compound, case, theory, result
GaN(10-10) with every top-layer Ga capped by one F and every top-layer N capped by one H, "recoil ejection of F from the surface, outward normal impulse on an outermost fluorine atom bound to 1 surface gallium atom, recoil energy 6.153 eV, one trajectory in a 0.99 nm² simulation cell at 0 K", r2SCAN molecular dynamics, outward normal displacement of F at t = 7.09 fs 0.54 Å; outward normal displacement of F at t = 15.47 fs 1.06 Å; outward normal displacement of F at t = 24.47 fs 1.52 Å; outward normal displacement of F at t = 37.97 fs 2.05 Å; outward normal displacement of F at t = 52.97 fs 2.54 Å; outward normal displacement of F at t = 69.47 fs 3.01 Å
"aluminum (110) (clean starting surface, added fluorine coverage 6.7 nm⁻²)", "recoil ejection of F from the surface, outward normal impulse on an outermost fluorine atom bound to 1 surface aluminum atom, recoil energy 8.173 eV, one trajectory in a 0.90 nm² simulation cell at 0 K", r2SCAN molecular dynamics, outward normal displacement of F at t = 6.17 fs 0.53 Å; outward normal displacement of F at t = 13.52 fs 1.07 Å; outward normal displacement of F at t = 21.04 fs 1.51 Å; outward normal displacement of F at t = 32.37 fs 2.04 Å; outward normal displacement of F at t = 46.26 fs 2.57 Å; outward normal displacement of F at t = 59.25 fs 3.01 Å